Within DFT-HSE06, La on Al's site next to Zr on Al's site in α-Al2O3 (space group R-3c) (charge 0, spin 1/2, about C3 symmetry, nucleus: Al with 6 O at 1.83 to 2.00 Å, 2.89 Å from the atom with the most spin, mean of 3 alike) is found to have an aluminum-27 nuclear quadrupole coupling eQV_zz/h of 4.03 MHz, a quadrupolar asymmetry parameter ηQ of 0.58, an atomic spin population (Voronoi partitioning) of 0.002 electrons and a d-projected spin magnetization within the atom's PAW sphere of 0.001 electrons.
Indium on a lattice site paired with a vacancy in germanium (total magnetic moment 1 μB for q = 0 and 0 μB for q = -1) was studied in HISS (remark: it has rearranged away from the named sites; the spin is unsure; such values missed their lab check), where its relaxation energy in charge state 0, from the equilibrium geometry of charge state -1 equals 0.03 eV, its HR factor, q = 0, starting at the q = -1 geometry equals 1.7, its effective phonon energy ħΩ in charge state 0, along the 0/-1 configuration coordinate equals 17 meV, its relaxation energy in charge state -1, from the equilibrium geometry of charge state 0 equals 0.03 eV, its HR factor, q = -1, starting at the q = 0 geometry equals 1.7 and its effective phonon energy ħΩ in charge state -1, along the 0/-1 configuration coordinate equals 17 meV.
Within DFT-HSE06, near-interface In_Al in an a-Al₂O₃/a-InGaZn₄O₇ stack (0.3 Å from interface 2 in a-Al₂O₃, coordinated by 4 O) (remark: one site in one model) is found to have a spin-only total magnetic moment of the supercell, charge state 0 of 0.00 Bohr magnetons, a shortest bond distance from the In atom, to a neighbouring O, charge state 0 of 2.015 angstrom and an intrinsic atomic orbital (IAO) partial charge of In in charge state 0 of 1.20 e.
Within B2GP-PLYP-D3(BJ)//ωB97X-D3(BJ), gaseous WCl5(OtBu) (name: (tert-butoxo)pentachlorotungsten) (remark: not checked against measurements) is found to have a vertical IE of 10.30 eV, a vertical electron affinity of 3.18 eV, an electron affinity (adiabatic) of 3.45 eV and an anion vertical electron detachment energy (VEDE) of 3.55 eV.
Within DFT-r2SCAN, InGaZnO4 (R3m) with Ce on 11.1% of the Zn sites (1.4×10²¹ cm⁻³) (crystal with Ga and Zn in separate layers, periodic array of neutral dopants, at the undoped r2SCAN lattice, no spin-orbit coupling) (remark: not checked against measurements) is found to have a ΔE_VBM (doped minus undoped, host cores aligned) of -0.192 eV, a valence-band-edge spectral weight after doping of 78 %, a Ce share of the VB edge of 0.4 %, a valence band edge spin splitting (minority minus majority) of 0.001 eV, a doping-induced conduction band edge shift (aligned at the host cores) of 0.025 eV and a conduction-band-edge spectral weight after doping of 94 %.
Within r2SCAN-D4/SMD//B3LYP-D4, the aqueous cleavage of the Si-O bond of Si(OH)3-OC(O)CH3 (a cluster model of deposited SiO2) by water (extra explicit H2O: 3, medium: pure water, mechanism: associative) (remark: this method missed its lab check; no saddle was found, so a constrained structure stands in for it) is found to have a free energy of the second transition state (Si–O bond breaking and hydrogen transfer) with respect to the isolated reactants at 25 °C of 30.4 kJ/mol.
Within RPBE//rev-vdW-DF2, SiHCl3 adsorbed on Si-terminated PtSi(011) (axes b < a < c) precovered with 5.1 F per nm² (1.58 nm² cell) (remark: the same calculation in rev-vdW-DF2 missed its lab check on clean surfaces) is found to have a ΔE_ads (negative for stable adsorption) of 0.29 eV and a shift in adsorption energy vs. the clean surface (positive if weaker) of 0.06 eV.
Within transition-state theory with Eckart tunneling on PW6B95-D3(BJ)//ωB97X-D3(BJ), the protonolysis reaction BCl₂F(g) + HF(g) → BClF₂(g) + HCl(g) (remark: the same calculation in ωB97M-V missed its lab check on rates) is found to have a log10 k at 100 °C (high-pressure limit, k in cm³ molecule⁻¹ s⁻¹) of -20.5, a log10 k at 200 °C (high-pressure limit, k in cm³ molecule⁻¹ s⁻¹) of -18.9, a log10 k at 300 °C (high-pressure limit, k in cm³ molecule⁻¹ s⁻¹) of -17.8 and a log10 k at 400 °C (high-pressure limit, k in cm³ molecule⁻¹ s⁻¹) of -17.0.